First-principles data

rVV10 gives MgZnPb2Br8 (C2/m) a directionally averaged hole effective mass (harmonic mean) of 0.816 mₑ, an arithmetic mean of the Voigt and Reuss shear moduli of 9.31 GPa, a VRH Young's modulus of 24.21 GPa, a maximum zone-centre vibrational frequency of the computational cell of 209.6 cm⁻¹, an enthalpy of mixing ΔH_mix from the P2/m end members MgPbBr4 and ZnPbBr4 of 0.836 meV/atom and a Poisson's ratio (Hill) of 0.300.